trigonal RbAu<sub>3</sub>Se<sub>2</sub> [P-3m1], biaxial ε<sub>∥</sub> = +1.2%, (0001) plane | LDA+SOC | electron effective mass m* 0.30 mₑ
monoclinic Cd<sub>6</sub>SSe<sub>2</sub>Te<sub>3</sub> [Cm] | revPBE+D3 | electron effective mass m* 0.06 mₑ
monoclinic La<sub>2</sub>YAlO<sub>6</sub> [Pm] | MS2 | electron effective mass m* 0.55 mₑ
HfTiO4 [P-4m2] | PBE (remark: doubtful) | electron effective mass m* 1.12 mₑ